PBEsol on HSE06 geometries gives the calcium–tungsten complex (CaHf–WHf) in monoclinic HfO2 (P21/c) (charge -1, spin 1/2, about C1 symmetry, nucleus: W with 7 O at 1.90 to 2.22 Å, part of the defect and with the most spin) an integrated spin magnetization in the atom's Voronoi volume of 0.670 electrons.
rev-vdW-DF2 on r2SCAN+rVV10 geometries gives the reaction Si-O + HCl → Si-Cl + H-O of one molecule with one Si-O bond in densified a-SiO2 (local geometry of one site selected for a low transition state: Si–O 1.64 Å, Si–O–Si 133°, 4 O nearest neighbours at the attacked Si, 2 Si at the leaving O) (remark: the same calculation in r2SCAN+rVV10 missed its lab check on reaction energies; the glass is a bond-switching model) a ΔEr with respect to the isolated gas molecule and the empty glass host (exothermic if < 0) of 0.55 eV.
PBEsol on HSE06 geometries predicts that the titanium–hydrogen complex (Ti_Al–H_i) in w-AlN (q = +1, S = 1/2, approximate Cs symmetry) (remark: this charge is never the stable one) has a total net spin on aluminum atoms of 0.08 electrons, a total net spin on hydrogen atoms of 0.01 electrons, a total net spin on nitrogen atoms of 0.10 electrons and a total net spin on titanium atoms of 0.81 electrons.
HSE06 predicts that interstitial Au in alpha-Al2O3 (R-3c) (charge 0, spin 1/2, about C1 symmetry, nucleus: Au with 3 O at 2.13 to 2.23 Å and 4 Al at 2.28 to 2.41 Å, part of the defect and with the most spin) (remark: this charge is never the stable one) has an integrated spin magnetization in the atom's Voronoi volume of 0.239 electrons, a spin-up minus spin-down s occupation in the atom's PAW sphere of 0.261 electrons, a net p-electron spin within the atom's projector augmented-wave sphere of -0.007 electrons and a Nd↑ − Nd↓ in the atom's PAW sphere of -0.007 electrons.
r2SCAN on HSE06 geometries predicts that N on O's site next to Ta on Hf's site in HfZrO4 (Pc) (polar orthorhombic phase, Hf and Zr in alternate (001) planes, charge +1, spin 1/2, on the O site with 2 Hf and 1 Zr at a mean 2.11 Å, about C1 symmetry, nucleus: Zr with 6 O at 2.03 to 2.26 Å and 1 N at 2.28 Å, 2.28 Å from the atom with the most spin) (remark: not checked against measurements; this charge is never the stable one) has a ⁹¹Zr quadrupole coupling constant CQ of -23.8 MHz.
DD-PBE0 on HSE06 geometries gives the gallium–vacancy complex (GaZr–VO) in monoclinic ZrO2 (P21/c) (charge 0, spin 1/2, on the O site with 3 Zr at a mean 2.09 Å, about C1 symmetry, nucleus: Zr with 6 O at 2.04 to 2.28 Å, 3.48 Å from the atom with the most spin) (remark: hardly checked against measurements for such a metal; this charge is never the stable one; the orbital term is left out, and may be large; the isotropic part lacks core polarization) a Zr-91 spin-dipolar hyperfine constant A_dip (A∥ = A_iso + 2A_dip) of -9.89 MHz.
optB88-vdW//rev-vdW-DF2 predicts that CH3OH* → CH3* + OH* on CH2CHCHCH2/Mo(110) (CH2CHCHCH2 precoverage = 1.8 nm⁻²) (supercell area of 1.12 nm²) (remark: not checked against measurements; the layer has a lower arrangement that the search missed) has an energy of reaction with all species adsorbed separately of -1.86 eV.
PBEsol ΔSCF on r2SCAN+rVV10 geometries predicts that a surface Si atom (bonded to Si and 4 Ti, and to Ta of the adsorbate; level with the adsorbate-free surface's top heavy atom) beside intact adsorbed Ta(NtBu)(NEt2)3 on clean (001) face of TiSi2 in the C54 structure (θ = 0.64 nm⁻²) (remark: its lab check passed, but had no case like this; the thin slab distorts; the surface is metastable, as it has a lower form; partly dissociated, with a bond stretched by over 18%; at best metastable, as a reacted form is lower; a bond of the surface opens) has a Si 2p3/2 core-level binding energy (CLBE, Fermi-level reference, aligned to one measured peak) of 99.17 eV and a silicon 2p3/2 core-electron binding energy shift (ΔCEBE) from the same level in the substrate of 0.01 eV.
r2SCAN+rVV10//rev-vdW-DF2 gives the reaction Ru(PhEt)(chd)* → Ru(cyclo[C(CH2CH2)CHCHCHCHCH])(chd)* + H* on Ru(10-15) precovered with 5.9 CO per nm² (1.69 nm² cell, PhEt: ethylbenzene, chd: 1,3-cyclohexadiene) (remark: the same calculation in rev-vdW-DF2 missed its lab check on clean surfaces' barriers; a bond is so stretched that an adsorbate may be little more than its pieces; an adsorbate's ring lies on the surface, and has nearly left its metal) an activation barrier relative to the adsorbed reactant of 0.83 eV.
HSE06 ΔSCF on r2SCAN+rVV10 geometries gives a Cl atom (bonded to Ta, and to Si of the surface; Cl-Ta 2.45 Å, Cl-surface Si 2.24 Å; one of 2 alike) of intact adsorbed TaCl5 on bare β-Si3N4(0001) (coverage 0.67 per nm²) (remark: its lab check passed, but had no case like this; the surface is metastable, as it has a lower form; partly dissociated, with a bond stretched by over 18%) a Cl 2p3/2 core ionization energy (relative to the vacuum level of the surface with no adsorbate, calibrated using one experimental peak) of 206.10 eV.
LAK with a full core hole on r2SCAN geometries gives an O atom (neighbours Ga at 1.85 Å (which has 4 O), Ga at 1.95 Å (5 O), Zn at 2.10 Å (4 O), In at 2.24 Å (5 O); 2.92 Å from the defect) at an O vacancy (charge +2; the missing O was bonded to 2 In and 1 Ga; nearest metals In at 2.6 Å, In at 2.6 Å, Zn at 2.8 Å, In at 2.9 Å and Ga at 3.1 Å) in a-InGaZnO4 model prepared by cooling at 270 K/ps (remark: such values missed their lab check; a learned potential made the glass) an O K-edge XANES onset shift (same atom, with defect minus without) of 0.36 eV and a defect-induced shift of the same atom's O K-edge absorption centroid of 0.46 eV.
LAK on r2SCAN geometries gives a Zn atom (bonded to 4 O at 1.93 to 2.09 Å) in amorphous Ga-Zn oxide (Ga:Zn = 1:2) (defect-free, quenched sample 6) (remark: such values missed their lab check; a learned potential made the glass; the sign means little, as η is near 1) an electric quadrupole interaction constant C_Q(⁶⁷Zn) of 16.0 MHz.
rev-vdW-DF2 on r2SCAN+rVV10 geometries gives one N2 molecule in amorphous Zr2Al2O7 (at one cell's lowest site, centred 2.51 Å from the nearest atom of the undisturbed glass, closest contact N to Al 2.16 Å) (remark: not checked against measurements; a learned potential made the glass; for the intact gas, which may also react with the glass) an E(host + dissolved gas) − E(host) − E(free gas) of 1.04 eV.
rev-vdW-DF2 predicts that the dissociation of adsorbed CH3OH into adsorbed CH3O and H on the Ir(211) surface precovered with 1.6 MeCp ligands per nm² (supercell area of 1.82 nm²) (remark: this method missed its lab check on clean surfaces' barriers; any barrier to entering the layer is left out) has an energy of the activated complex relative to the reactant in the gas phase of -0.35 eV.
r2SCAN predicts that germanium on the antimony sublattice at the Sb-core 30° Shockley partial dislocation in GaSb (F-43m) (Burgers vector 1/6⟨112⟩, line along ⟨110⟩, glide plane (111), core structure: glide set, with its core atoms paired along the line, one defect per 17.3 Å of line) (remark: this method missed its lab check in Si; includes the potential of a charged line, which depends on the cell) has a defect–dislocation binding energy for q = -1, positive for attraction of 0.25 eV.
RPBE//rev-vdW-DF2 predicts that the reaction Si2H6* → SiH3SiH2* + H* on Rh(111) precovered with 2.5 Me-amd per nm² (1.57 nm² cell, Me-amd: N,N'-dimethylacetamidinate) (remark: it may split as it lands; the saddle has no imaginary mode on a rigid slab; the saddle is mainly another motion than the bond's breaking; further bonds break past the saddle; the reactant is unbound in this method, so this means little) has an activation barrier relative to the adsorbed reactant of 0.78 eV.
DD-PBE0 on HSE06 geometries gives the sulfur–vacancy complex (SC–VSi) in 4H-SiC (4H polytype, charge -1, spin 1/2, on the hexagonal site of C and the quasi-cubic site of Si, about C1 symmetry, nucleus: C with 3 Si at 1.84 to 1.85 Å, with the most spin) an isotropic ¹³C hyperfine coupling constant of 96.8 MHz, a b(¹³C) (where A∥ = a + 2b) of 59.8 MHz and an integrated spin magnetization in the atom's Voronoi volume of 0.681 electrons.
r2SCAN predicts that an O atom (bonded to 3 Ga; 3.09 Å from the defect) at an O vacancy holding one H (charge +1; as H on metal; the missing O was bonded to 3 Ga; nearest metals Ga at 1.7 Å, Ga at 1.8 Å, Ga at 2.6 Å, Ga at 3.3 Å and Ga at 3.4 Å) in amorphous Ga-Zn oxide (Ga:Zn = 5:1) (remark: not checked against measurements; a learned potential made the glass; includes a lasting rearrangement of the glass; without the cell's charged background, about 0.2 eV higher per unit of positive charge; with the core hole its sign may differ) has an initial-state contribution to the O 1s binding energy shift from the average over O atoms in the defect-free film of 0.12 eV and an initial-state O 1s core-level binding energy shift relative to the same atom in the defect-free structure of 0.22 eV.